DFT results

Compound  Space group  Case  Method  Formation energy [eV]
Nb3Mo3Al2C4  P3m1  neutral Mo vacancy (site 1 of 3), 48-atom cell, from the pure elements  SevenNet-0 (machine-learned potential)  1.65